crystal; space group; method; ⟨dNN⟩ (Hf site, 4-fold coordination) [angstrom]
GeHf2N4; P2_1/m; PBEsol; 2.053
In2Hf2O7; C2/m; PBE; 1.978
HfSi2N4; Pm; PBEsol; 2.000
Hf3Si3N8; C2; PBEsol; 2.076